Simulation summary

| Crystal | System | Functional | Remark | Result |
|---|---|---|---|---|
| OH-terminated amorphous Al2O3 (7.2 OH nm⁻²) | Cl atom (bonded to Mo) of intact adsorbed MoCl5, θ = 0.90 nm⁻² | HSE06 ΔSCF on r2SCAN+rVV10 geometries | its lab check passed, but had no case like this; one small patch, and a learned potential made the glass; the surface is metastable, as it has a lower form; less sure, as electrons probably drifted into a level that the hole pulls down | E_B(Cl 2p3/2) (adsorbate-free surface E_vac = 0, calibrated to one experimental line) 204.49 eV |
| (0001)-oriented wurtzite-phase ZnO, surface-hydroxylated to 5.6 bridging OH groups/nm² | Cl atom (bonded to O and Zn of the surface; accepting an H bond from O) of reacted Cl2 (split into Cl (on Zn) and Cl (on O and Zn)), θ = 0.92 nm⁻² | r2SCAN ΔSCF on r2SCAN+rVV10 geometries | its lab check passed, but had no case like this; the slab has an unscreened polarization field; the slab's own field lowers the top's lines by roughly 0.2 eV against the substrate's; other products may be lower; less sure, as electrons probably drifted into a level that the hole pulls down | E_B(Cl 2p3/2) (adsorbate-free surface E_vac = 0, calibrated to one experimental line) 203.93 eV |
| (110) surface of molybdenum with a 2×1 superstructure of oxygen in threefold hollows at half-monolayer coverage | Cl atom (in Cl4W; bonded to W, and to Mo of the surface) of reacted WCl5 (split into Cl4W (on Mo and O) and Cl (on Mo)), θ = 0.89 nm⁻² | r2SCAN ΔSCF on r2SCAN+rVV10 geometries | its lab check passed, but had no case like this; other products may be lower | Cl 2p3/2 binding energy (referenced to the Fermi level, calibrated to one measured line) 198.83 eV |
| bare hexagonal La2O3(0001) | Cl atom (bonded to 3 La of the surface) of reacted Si2Cl6 (split into Cl4Si2 (on La and O) and 2 × Cl (on La)), coverage 0.83 per nm² | PBEsol ΔSCF on r2SCAN+rVV10 geometries | its lab check passed, but had no case like this; other products may be lower; a little less sure, as it converged slowly | E_B(Cl 2p3/2) (adsorbate-free surface E_vac = 0, calibrated to one experimental line) 202.47 eV |
| α-quartz SiO2(10-10) with 7.6 vicinal silanols per nm² | Cl atom (bonded to Zr; one of 4 alike) of intact adsorbed ZrCl4, θ = 0.76 nm⁻² | HSE06 ΔSCF on r2SCAN+rVV10 geometries | its lab check passed, but had no case like this | E_B(Cl 2p3/2) (adsorbate-free surface E_vac = 0, calibrated to one experimental line) 204.76 eV |
| AlN(0001) with 3/4 ML of F (1 ML = one per top-layer Al atom) | Cl atom (bonded to Al of the surface) of reacted SiH2Cl2 (split into ClH2Si (on Al and F) and Cl (on Al)), θ = 1.00 nm⁻² | PBEsol ΔSCF on r2SCAN+rVV10 geometries | its lab check passed, but had no case like this; the slab has an unscreened polarization field; the slab's own field lowers the top's lines by roughly 0.55 eV against the substrate's; other products may be lower | E_B(Cl 2p3/2) (adsorbate-free surface E_vac = 0, calibrated to one experimental line) 204.35 eV |
| bare monoclinic ZrO2(-111) | Cl atom (in Cl5W; bonded to W; Cl-W 2.31 Å) of reacted WCl6 (split into Cl5W (on O and Zr) and Cl (on Zr)), coverage 0.75 per nm² | PBEsol ΔSCF on r2SCAN+rVV10 geometries | its lab check passed, but had no case like this; other products may be lower; less sure, as electrons probably drifted into a level that the hole pulls down | E_B(Cl 2p3/2) (adsorbate-free surface E_vac = 0, calibrated to one experimental line) 204.22 eV |
| clean GaN(10-10) slab | Cl atom (bonded to Al, and to Ga of the surface) of intact adsorbed AlMe2Cl, θ = 1.01 nm⁻² | HSE06 ΔSCF on r2SCAN+rVV10 geometries | its lab check passed, but had no case like this; at best metastable, as a reacted form is lower | E_B(Cl 2p3/2) (adsorbate-free surface E_vac = 0, calibrated to one experimental line) 204.34 eV |